When P substituting for Te (site 1 of 2) in Cd6S3SeTe2 [P3m1] (1 in 6) is calculated with DFT (PBE), the calculated gap between filled and empty levels is 0.000 eV.
When BiTe [P-3m1] is calculated with PBE+D3(BJ), the calculated gap between filled and empty levels is 0.144 eV.
When neutral germanium on the tin site (next to 1 Ge and 3 Si) in ordered Sn0.3Ge0.4Si0.3 [R3m] (30-atom cell) is calculated with DFT (PBEsol), the calculated gap between filled and empty levels is 0.000 eV.
We ran RPBE on ScSi2NbTe8 [Cm] and found that its calculated gap between filled and empty levels is 0.000 eV.